rev-vdW-DF2 predicts that NH$_2$ on NH-precovered Ir(111) (5.8 NH/nm²) (surface cell area 1.03 nm²) has a net Bader charge on the adsorbate of -0.26 e, a work function change on adsorption of -0.41 eV and a highest harmonic wavenumber of the adsorbate of 3430 cm-1.
r2SCAN+rVV10 gives CoCp(CO)2 adsorbed on TiN(111), with a full layer of NH in the places of the next N (not dissociated, surface concentration 1.08E14 cm-2) (remark: an idealized termination) a net Bader charge on the adsorbate of -0.05 e and a work function change on adsorption of -0.12 eV.
rev-vdW-DF2 gives CH$_2$CHCHCH$_2$O adsorbed on the Ru (0001) facet a net Bader charge on the adsorbate of -0.75 e, a work function change on adsorption (one adsorbate per 1.02 nm²) of -0.76 eV and a highest harmonic wavenumber of the adsorbate of 3070 cm-1.
r2SCAN+rVV10 predicts that ClF$_3$ on monoclinic HfO$_2$(001) after fluorination to 7.6 bridging F per square nanometre (not dissociated, surface concentration 0.95E14 cm-2) (remark: one of several forms of this termination; the surface is metastable, as it has a lower form; at best metastable, as a reacted form is lower in r2SCAN+rVV10) has a net Bader charge on the adsorbate of 0.03 e and a vacuum level shift on adsorption of -0.54 eV.
r2SCAN+rVV10 predicts that EtCOOH adsorbed on bare Co(0001) (coverage 1.19 per nm², intact) has a net Bader charge on the adsorbate of -0.08 e, a work function change on adsorption of -1.36 eV and a magnitude of the adsorbate's Hirshfeld spin moment of 0.04 μB.
r2SCAN+rVV10 predicts that aniline adsorbed on hydroxylated anatase TiO2(001), with 4.7 terminal OH per nm² (not dissociated, surface concentration 0.78E14 cm-2) (remark: the real surface's reconstruction is left out) has a net Bader charge on the adsorbate of 0.16 e and a vacuum level shift on adsorption of -0.54 eV.
r2SCAN+rVV10 gives HfCp(NMe2)3 adsorbed on bare Pt(111) (coverage 0.94 per nm², intact) a net Bader charge on the adsorbate of 0.63 e and a work function change on adsorption of -2.45 eV.
r2SCAN+rVV10 gives CF$_4$ on fluorinated wurtzite ZnO(10$\bar{1}$0) with 11.9 F/nm² (not dissociated, surface concentration 0.75E14 cm-2) (remark: the surface is metastable, as it has a lower form) a net Bader charge on the adsorbate of -0.01 e and a vacuum level shift on adsorption of -0.10 eV.
r2SCAN+rVV10 predicts that C$_2$H$_6$/Si(100)-(2×1)-Cl (one Cl bonded to each dimer atom) (not dissociated, surface concentration 0.85E14 cm-2) has a net Bader charge on the adsorbate of 0.00 e and a vacuum level shift on adsorption of -0.02 eV.
rev-vdW-DF2 gives SiCl$_2$F(ads) on TiSi$_2$(021) (C49 structure, Si termination, a < c < b) a net Bader charge on the adsorbate of -0.32 e, a work function change on adsorption (one adsorbate per 1.36 nm²) of 0.13 eV and a highest harmonic wavenumber of the adsorbate of 804 cm-1.
rev-vdW-DF2 gives star-C4 adsorbed on Al/Rh-terminated RhAl(110) (star-C4: three bare carbon atoms around a fourth) a net Bader charge on the adsorbate of -2.43 e, a work function change on adsorption (one adsorbate per 1.01 nm²) of 0.10 eV and a highest harmonic wavenumber of the adsorbate of 1080 cm-1.
r2SCAN+rVV10 gives Cl$_2$ adsorbed on silanol-terminated α-quartz SiO$_2$(0001), 9.7 geminal Si–OH nm⁻² (not dissociated, surface concentration 0.70E14 cm-2) a net Bader charge on the adsorbate of -0.01 e and a vacuum level shift on adsorption of -0.02 eV.
r2SCAN+rVV10 gives MoCl$_5$ adsorbed on amorphous Si$_3$N$_4$ with 4.3 NH$_2$ and 4.3 NH per nm² (not dissociated, surface concentration 0.86E14 cm-2) (remark: one small patch, and a learned potential made the glass; the surface is metastable, as it has a lower form) a net Bader charge on the adsorbate of -0.34 e, a vacuum level shift on adsorption of 1.48 eV and a magnitude of the adsorbate's Hirshfeld spin moment of 1.04 μB.
rev-vdW-DF2 gives CH$_3$O adsorbed on Rh(111) with an Cl precoverage of 6.0 nm⁻² (surface cell area 1.01 nm²) a net Bader charge on the adsorbate of -0.37 e, a work function change on adsorption of -0.23 eV and a highest harmonic wavenumber of the adsorbate of 3013 cm-1.
rev-vdW-DF2 gives AlBrI adsorbed on Al-terminated Al3Ta(110) a net Bader charge on the adsorbate of -0.43 e, a work function change on adsorption (one adsorbate per 1.4 nm²) of 0.17 eV and a highest harmonic wavenumber of the adsorbate of 351 cm-1.
r2SCAN+rVV10 gives EtCpH adsorbed on bare Cu(111) (not dissociated, surface concentration 1.14E14 cm-2) a net Bader charge on the adsorbate of -0.04 e and a work function change on adsorption of -1.31 eV.